WMo₂Ru₅ (Fmm2, No. 42) by DFT-HSE06 => cell volume per atom 14 Å³/atom
InAl₄P₃Bi₂ (R3m, No. 160), on the lattice of InAl4P3Sb2 by AM05 => N(E) within ~0.2 eV of E_F 0.066 states/eV per atom
CaZrP₂ (R-3m, No. 166) by PET-OMAD-S (machine-learned potential) => B_0 83 GPa
SrBi₂Sc₂O₇ (R32, No. 155) by DFT-PBEsol => formation energy per atom -2.4 eV per atom
ordered InP₀.₈Sb₀.₂ (I-4m2, No. 119), -3% biaxial strain in the (001) plane by DFT (LDA) (remark: without LO-TO splitting) => highest optical phonon frequency at Γ 344 cm-1
ordered Mg₀.₅Hg₀.₅O (R-3m, No. 166), +2% uniaxial strain along [1-100], other dimensions held by DD-RSH-CAM => calculated minimum direct band gap 4.676 eV
Ir₃RhIn₄ (Im-3m, No. 229) by PET-OMAD-S (machine-learned potential) => cell volume per atom 16 Å³/atom
Ba₄MgS₅ (R-3m, No. 166) by DFT (LDA) => cell volume per atom 28 Å³/atom